Computed values

crystal; symmetry; method; mean atomic volume [Å³ per atom]
NiCaO2; No. 123; r2SCAN meta-GGA; 11.4